Calculated properties

brown phase BaNd2CuO5 by r2SCAN+U+rVV10 (remark: 4f levels left out) -> computed band gap 2.04 eV
Al4SiO8 (space group P-1), element: O by the Bethe-Salpeter equation for an X-ray absorption spectrum (on r2SCAN's bands) -> cross-section at the first peak of the O K edge by the Bethe-Salpeter equation 1.81 Mb
Ta3GaC (space group Pm-3m) by r2SCAN -> energy of formation -0.08 eV per atom
B20 CoGe (space group P213) by r2SCAN -> density 9.05 g/cm³, energy above competing phases 84 meV/atom, cohesive energy 4.32 eV/atom, states at Fermi level 0.25 per eV per atom [experiment: CoGe (Ni3Sn4 type, C2/m): density 8.24 g/cm³ (pycnometric)]
LaAu2Zn3 (space group P6/mmm), (21-31) surface by r2SCAN -> surface energy 1.08 J/m²
Hägg carbide (Fe5C2), (311) slab by r2SCAN -> work function 4.38 eV
Ba2MnCd2As2O2 (space group I4/mmm), (116) slab by r2SCAN -> surface energy 0.65 J/m²
BaGa2O4 (space group P2_1/m) by r2SCAN -> energy of formation -2.33 eV per atom
K3SbSe3 (space group P213) by HSE06 -> computed band gap 3.10 eV
Zr3Co8Cu (space group R3m) by r2SCAN -> energy of formation -0.17 eV per atom
CsLiZnS2 (space group I-4m2) by r2SCAN+rVV10 -> density 3.96 g/cm³, energy above competing phases -46 meV/atom, cohesive energy 3.40 eV/atom
Cu2ZnGeSeS3 (space group Cm), (021) slab by r2SCAN (remark: may be polar) -> surface energy 0.54 J/m²